| crystal | symmetry | system | theory | remark | result |
|---|---|---|---|---|---|
| Y2Te3 | R-3m | interstitial Y | r2SCAN+rVV10 with HSE06 band edges | further charges may be stable | unpaired electron count at charge +3 0.00; unpaired electron count at charge +2 1; unpaired electron count at charge +1 0.00 |
| AgNb₃O₈ | #72 | point defect Hᵢ, host decomposition products as atomic reservoirs | r2SCAN with HSE06 band edges | further charges may be stable | formation energy with the Fermi level at midgap 0.88 eV |
| MgBeSi₂P₄ | #82 | (101)-oriented surface, top layer half a layer of Mg, then P and Be and, on the other side, top layer half a layer of Mg, then P and Si | r2SCAN | - | surface energy averaged over both terminations 1.22 J m-2; mean tensile surface stress averaged over in-plane directions 1.6 N/m |
| YCuSe₂ | #10 | point defect Seᵢ, at the chemical potential limit most favorable to the defect | r2SCAN with HSE06 band edges | further charges may be stable | formation energy E_f of the defect with charge 0 for a Fermi level at the top of the valence band 2.49 eV; formation energy E_f of the defect with charge -2 for a Fermi level at the top of the valence band 5.86 eV |
| Y2CrO6 | C2/c | (001) surface, ending in YO over O, from the bulk band edges | r2SCAN | - | ionization potential (IP) 6.18 eV |
| Sr₂YAlTe₅ | #36 | point defect V_Te, Wyckoff site 4a, (x, y, z) = (0, 0.5, 0.42), atomic chemical potentials minimizing the defect formation energy | r2SCAN+rVV10 with HSE06 band edges | further charges may be stable | formation energy with the Fermi level at midgap 1.54 eV |
| La₃N₂ | #164 | - | r2SCAN+rVV10 | - | energy of exfoliation 90.3 meV/Å^2; E_exf per atom 216 meV atom⁻¹; monolayer DOS at EF 0.72 per eV per atom; Φ_monolayer 3.64 eV; monolayer thickness between outermost atomic centers 5.71 Å |
| AlN | - | interstitial Ge diffusion, net charge 0 | HSE06 | - | migration barrier within the (0 0 1) plane 1.13 eV |
| β-Si3N4 | P63/m | Sb on Si's site | HSE06 | further charges may be stable | (+/-) transition level above the valence band 2.94 eV; (+/-) transition level below the conduction band 2.83 eV; (-/3-) transition level above the valence band 5.10 eV; (-/3-) transition level below the conduction band 0.67 eV |
| Ni₃Pd₂ | #166 | (101̄1)-oriented surface, top layer Ni, then Pd, Ni and Pd | r2SCAN | - | magnetic moment within the atomic spheres of the uppermost Ni atoms 0.94 Bohr magnetons |
| ScRhGe | #189 | (112̄1)-oriented surface, top layer 2 Ge, then 2 Sc | r2SCAN | - | electron work function 4.10 eV |
| C₇H₉BrCuN | #15 | (100)-oriented surface, top layer Cu, then H, from the bulk band edges | r2SCAN+rVV10 | - | electron affinity (EA) 2.87 eV |